First-principles data

3C-silicon carbide, defect pair of O replacing C and a C-on-Si antisite, 3C, charge state +1, point group C3v by RPBE at r2SCAN's lattice => mean distance from C to 3 C neighbours (for the defect's C) 1.558 Å, mean distance from O to 3 Si neighbours (for the defect's O) 1.849 Å